Computed values

Crystal; System; Theory; Remark; Result
F on O's site in amorphous In-Zn oxide (In:Zn = 2:1); at an O site originally bonded to In at 2.04 Å, In at 2.05 Å, In at 2.11 Å; DD-PBE0; "a learned potential made the glass; not checked against measurements; one site in one model"; "energy change on filling the oxygen vacancy from ½F2 (charge 0 before and +1 after, Fermi level at the conduction band edge, negative if favourable) -3.95 eV; energy change on filling the oxygen vacancy from ½F2 (charge +2 before and +1 after, Fermi level at the conduction band edge, negative if favourable) -4.34 eV"
Cl_O in amorphous In-Ga-Zn-O (In:Ga:Zn = 1:3:2); O site originally coordinated by two Ga at 1.82 and 1.88 Å and one Zn at 1.94 Å; r²SCAN; "a learned potential made the glass; not checked against measurements; one site in one model"; "energy change on filling the oxygen vacancy from ½Cl2 (charge 0 before and +1 after, Fermi level at the conduction band edge, negative if favourable) -1.85 eV; energy change on filling the oxygen vacancy from ½Cl2 (charge +2 before and +1 after, Fermi level at the conduction band edge, negative if favourable) -2.50 eV"
N on O's site in amorphous In-Ga-Zn oxide (In:Ga:Zn = 1:2:1); at an O site originally bonded to Ga at 1.95 Å, Ga at 1.98 Å, Zn at 2.03 Å, In at 2.16 Å; DD-PBE0; "a learned potential made the glass; not checked against measurements, and a related check on crystals missed; one site in one model"; "energy change on filling the oxygen vacancy from ½N2 (charge 0 before and -1 after, Fermi level at the conduction band edge, negative if favourable) -0.70 eV; energy change on filling the oxygen vacancy from ½N2 (charge +2 before and -1 after, Fermi level at the conduction band edge, negative if favourable) -1.99 eV"
F_O in a-InGaZnO4; at an O site originally bonded to Ga at 1.92 Å, Zn at 2.00 Å, Ga at 2.11 Å, In at 2.25 Å; DD-PBE0; "a learned potential made the glass; not checked against measurements; one site in one model"; "energy change on filling the oxygen vacancy from ½F2 (charge 0 before and +1 after, Fermi level at the conduction band edge, negative if favourable) -4.77 eV; energy change on filling the oxygen vacancy from ½F2 (charge +2 before and +1 after, Fermi level at the conduction band edge, negative if favourable) -5.19 eV"
F_O in amorphous In-Ga-Zn-O (In:Ga:Zn = 2:1:1); oxygen position formerly bound to one gallium (1.87 Å) and two indium atoms (2.10, 2.25 Å); r²SCAN; "a learned potential made the glass; not checked against measurements; one site in one model"; "energy change on filling the oxygen vacancy from ½F2 (charge 0 before and +1 after, Fermi level at the conduction band edge, negative if favourable) -4.98 eV; energy change on filling the oxygen vacancy from ½F2 (charge +2 before and +1 after, Fermi level at the conduction band edge, negative if favourable) -4.39 eV"
substitutional nitrogen impurity (N_O) in an amorphous oxide of Ga and Zn in the atomic ratio 1:2; on a fourfold-coordinated O site with Zn neighbors at 1.96, 1.97, 1.99 and 2.00 Å in the defect-free host; DD-PBE0; "a learned potential made the glass; not checked against measurements, and a related check on crystals missed; one site in one model"; "energy change on filling the oxygen vacancy from ½N2 (charge 0 before and -1 after, Fermi level at the conduction band edge, negative if favourable) -0.49 eV; energy change on filling the oxygen vacancy from ½N2 (charge +2 before and -1 after, Fermi level at the conduction band edge, negative if favourable) -2.31 eV"
F on O's site in amorphous In-Ga-Zn oxide (In:Ga:Zn = 4:1:1); at an O site originally bonded to Zn at 2.02 Å, In at 2.16 Å, In at 2.16 Å, In at 2.39 Å; DD-PBE0; "a learned potential made the glass; not checked against measurements; one site in one model"; "energy change on filling the oxygen vacancy from ½F2 (charge 0 before and +1 after, Fermi level at the conduction band edge, negative if favourable) -4.52 eV; energy change on filling the oxygen vacancy from ½F2 (charge +2 before and +1 after, Fermi level at the conduction band edge, negative if favourable) -4.67 eV"
F on O's site in amorphous In-Ga-Zn oxide (In:Ga:Zn = 2:1:2); at an O site originally bonded to Zn at 1.98 Å, In at 2.08 Å, In at 2.09 Å; DD-PBE0; "a learned potential made the glass; not checked against measurements; one site in one model"; "energy change on filling the oxygen vacancy from ½F2 (charge 0 before and +1 after, Fermi level at the conduction band edge, negative if favourable) -4.20 eV; energy change on filling the oxygen vacancy from ½F2 (charge +2 before and +1 after, Fermi level at the conduction band edge, negative if favourable) -4.73 eV"
N on O's site in amorphous In-Ga-Zn oxide (In:Ga:Zn = 1:1:2); at an O site originally bonded to Zn at 1.93 Å, Zn at 2.01 Å, In at 2.08 Å, Zn at 2.11 Å; HISS; "a learned potential made the glass; not checked against measurements, and a related check on crystals missed; one site in one model"; "energy change on filling the oxygen vacancy from ½N2 (charge 0 before and -1 after, Fermi level at the conduction band edge, negative if favourable) 0.96 eV; energy change on filling the oxygen vacancy from ½N2 (charge +2 before and -1 after, Fermi level at the conduction band edge, negative if favourable) -0.72 eV"
substitutional nitrogen impurity (N_O) in an amorphous oxide of In and Ga in the atomic ratio 3:1; parent site O, CN = 4: Ga (1.85 Å), In (2.17, 2.31, 2.32 Å); HSE06 (relaxed in HSE06); "a learned potential made the glass; not checked against measurements, and a related check on crystals missed; one site in one model"; "energy change on filling the oxygen vacancy from ½N2 (charge 0 before and -1 after, Fermi level at the conduction band edge, negative if favourable) 0.14 eV; energy change on filling the oxygen vacancy from ½N2 (charge +2 before and -1 after, Fermi level at the conduction band edge, negative if favourable) 0.03 eV"
F_O in amorphous In-Ga-Zn-O (In:Ga:Zn = 1:1:4); at the oxygen position bound to zinc at 1.87, 1.92 and 1.93 Å and to indium at 2.24 Å before defect formation; HSE06 (relaxed in HSE06); "a learned potential made the glass; not checked against measurements; one site in one model"; "energy change on filling the oxygen vacancy from ½F2 (charge 0 before and +1 after, Fermi level at the conduction band edge, negative if favourable) -3.63 eV; energy change on filling the oxygen vacancy from ½F2 (charge +2 before and +1 after, Fermi level at the conduction band edge, negative if favourable) -4.67 eV"
N on O's site in amorphous In-Ga-Zn oxide (In:Ga:Zn = 5:1:3); at an O site originally bonded to Zn at 1.90 Å, Zn at 2.10 Å, In at 2.11 Å, In at 2.15 Å; HSE06 (relaxed in HSE06); "a learned potential made the glass; not checked against measurements, and a related check on crystals missed; one site in one model"; energy change on filling the oxygen vacancy from ½N2 (charge +2 before and -1 after, Fermi level at the conduction band edge, negative if favourable) 0.76 eV
N_O in a-In2O3; on a fourfold-coordinated O site with In neighbors at 2.12, 2.12, 2.18 and 2.25 Å in the defect-free host; HSE06 (relaxed in HSE06); "a learned potential made the glass; not checked against measurements, and a related check on crystals missed; one site in one model"; "energy change on filling the oxygen vacancy from ½N2 (charge 0 before and -1 after, Fermi level at the conduction band edge, negative if favourable) 0.37 eV; energy change on filling the oxygen vacancy from ½N2 (charge +2 before and -1 after, Fermi level at the conduction band edge, negative if favourable) 0.98 eV"
substitutional nitrogen impurity (N_O) in an amorphous oxide of In and Zn in the atomic ratio 1:5; on a fourfold-coordinated O site with Zn neighbors at 1.94, 1.96, 1.96 and 2.03 Å in the defect-free host; DD-PBE0; "a learned potential made the glass; not checked against measurements, and a related check on crystals missed; one site in one model"; "energy change on filling the oxygen vacancy from ½N2 (charge 0 before and -1 after, Fermi level at the conduction band edge, negative if favourable) 0.23 eV; energy change on filling the oxygen vacancy from ½N2 (charge +2 before and -1 after, Fermi level at the conduction band edge, negative if favourable) -0.73 eV"
substitutional nitrogen impurity (N_O) in an amorphous oxide of In and Ga in the atomic ratio 1:5; at an O site with original Ga–O bond lengths of 1.84, 1.90 and 1.98 Å; HSE; "a learned potential made the glass; not checked against measurements, and a related check on crystals missed; one site in one model; includes a lasting rearrangement of the glass"; "energy change on filling the oxygen vacancy from ½N2 (charge 0 before and -1 after, Fermi level at the conduction band edge, negative if favourable) -0.43 eV; energy change on filling the oxygen vacancy from ½N2 (charge +2 before and -1 after, Fermi level at the conduction band edge, negative if favourable) -0.78 eV"
substitutional fluorine impurity (F_O) in an amorphous oxide of Ga and Zn in the atomic ratio 1:1; parent site O, CN = 4: Ga (1.91 Å), Zn (1.98, 2.00, 2.02 Å); r²SCAN; "a learned potential made the glass; not checked against measurements; one site in one model"; "energy change on filling the oxygen vacancy from ½F2 (charge 0 before and +1 after, Fermi level at the conduction band edge, negative if favourable) -5.14 eV; energy change on filling the oxygen vacancy from ½F2 (charge +2 before and +1 after, Fermi level at the conduction band edge, negative if favourable) -4.05 eV"
N on O's site in amorphous In-Ga oxide (In:Ga = 1:1); at an O site originally bonded to Ga at 1.89 Å, Ga at 1.92 Å, In at 2.16 Å, Ga at 2.20 Å; r²SCAN; "a learned potential made the glass; not checked against measurements, and a related check on crystals missed; one site in one model"; "energy change on filling the oxygen vacancy from ½N2 (charge 0 before and -1 after, Fermi level at the conduction band edge, negative if favourable) 0.52 eV; energy change on filling the oxygen vacancy from ½N2 (charge +2 before and -1 after, Fermi level at the conduction band edge, negative if favourable) 1.07 eV"
F_O in amorphous In-Ga-Zn-O (In:Ga:Zn = 5:1:6); at an O site with original In–O bond lengths of 2.14, 2.20 and 2.21 Å; HISS; "a learned potential made the glass; not checked against measurements; one site in one model"; "energy change on filling the oxygen vacancy from ½F2 (charge 0 before and +1 after, Fermi level at the conduction band edge, negative if favourable) -4.25 eV; energy change on filling the oxygen vacancy from ½F2 (charge +2 before and +1 after, Fermi level at the conduction band edge, negative if favourable) -4.46 eV"
substitutional nitrogen impurity (N_O) in an amorphous oxide of In and Ga in the atomic ratio 1:2; at an O site with original Ga–O bond lengths of 1.86, 1.87 and 2.06 Å; HISS; "a learned potential made the glass; not checked against measurements, and a related check on crystals missed; one site in one model"; "energy change on filling the oxygen vacancy from ½N2 (charge 0 before and -1 after, Fermi level at the conduction band edge, negative if favourable) -0.68 eV; energy change on filling the oxygen vacancy from ½N2 (charge +2 before and -1 after, Fermi level at the conduction band edge, negative if favourable) -0.99 eV"
F_O in a-Ga2O3; at an O site with original Ga–O bond lengths of 1.85, 1.85 and 1.96 Å; DD-PBE0; "a learned potential made the glass; not checked against measurements; one site in one model"; "energy change on filling the oxygen vacancy from ½F2 (charge 0 before and +1 after, Fermi level at the conduction band edge, negative if favourable) -3.55 eV; energy change on filling the oxygen vacancy from ½F2 (charge +2 before and +1 after, Fermi level at the conduction band edge, negative if favourable) -5.95 eV"
N on O's site in amorphous In-Ga-Zn oxide (In:Ga:Zn = 4:2:3); at an O site originally bonded to In at 2.07 Å, In at 2.10 Å, In at 2.17 Å; r²SCAN; "a learned potential made the glass; not checked against measurements, and a related check on crystals missed; one site in one model"; "energy change on filling the oxygen vacancy from ½N2 (charge 0 before and -1 after, Fermi level at the conduction band edge, negative if favourable) 1.50 eV; energy change on filling the oxygen vacancy from ½N2 (charge +2 before and -1 after, Fermi level at the conduction band edge, negative if favourable) 2.07 eV"
substitutional fluorine impurity (F_O) in an amorphous oxide of In and Zn in the atomic ratio 5:1; parent site O, CN = 4: Zn (2.07 Å), In (2.16, 2.19, 2.33 Å); DD-PBE0; "a learned potential made the glass; not checked against measurements; one site in one model"; "energy change on filling the oxygen vacancy from ½F2 (charge 0 before and +1 after, Fermi level at the conduction band edge, negative if favourable) -4.81 eV; energy change on filling the oxygen vacancy from ½F2 (charge +2 before and +1 after, Fermi level at the conduction band edge, negative if favourable) -3.61 eV"
substitutional fluorine impurity (F_O) in an amorphous oxide of Ga and Zn in the atomic ratio 2:1; at an O site with original Ga–O bond lengths of 1.87, 1.90 and 1.94 Å; DD-PBE0; "a learned potential made the glass; not checked against measurements; one site in one model"; "energy change on filling the oxygen vacancy from ½F2 (charge 0 before and +1 after, Fermi level at the conduction band edge, negative if favourable) -3.04 eV; energy change on filling the oxygen vacancy from ½F2 (charge +2 before and +1 after, Fermi level at the conduction band edge, negative if favourable) -5.45 eV"
substitutional nitrogen impurity (N_O) in an amorphous oxide of Ga and Zn in the atomic ratio 5:1; O site originally coordinated by two Ga at 1.81 and 1.84 Å and one Zn at 2.08 Å; HSE; "a learned potential made the glass; not checked against measurements, and a related check on crystals missed; one site in one model"; "energy change on filling the oxygen vacancy from ½N2 (charge 0 before and -1 after, Fermi level at the conduction band edge, negative if favourable) -0.31 eV; energy change on filling the oxygen vacancy from ½N2 (charge +2 before and -1 after, Fermi level at the conduction band edge, negative if favourable) -1.68 eV"
F on O's site in amorphous Ga-Zn oxide (Ga:Zn = 1:5); at an O site originally bonded to Ga at 1.81 Å, Zn at 1.86 Å, Zn at 1.92 Å; r²SCAN; "a learned potential made the glass; not checked against measurements; one site in one model"; "energy change on filling the oxygen vacancy from ½F2 (charge 0 before and +1 after, Fermi level at the conduction band edge, negative if favourable) -4.56 eV; energy change on filling the oxygen vacancy from ½F2 (charge +2 before and +1 after, Fermi level at the conduction band edge, negative if favourable) -4.13 eV"
N on O's site in amorphous In-Zn oxide (In:Zn = 1:3); at an O site originally bonded to Zn at 1.97 Å, Zn at 1.99 Å, Zn at 2.06 Å, In at 2.22 Å; DD-PBE0; "a learned potential made the glass; not checked against measurements, and a related check on crystals missed; one site in one model"; "energy change on filling the oxygen vacancy from ½N2 (charge 0 before and -1 after, Fermi level at the conduction band edge, negative if favourable) -0.29 eV; energy change on filling the oxygen vacancy from ½N2 (charge +2 before and -1 after, Fermi level at the conduction band edge, negative if favourable) -0.43 eV"